Bi4 Cl1 I3 Te4 (Cm) by LDA → hole mass (harmonic mean over directions) 0.538 m_e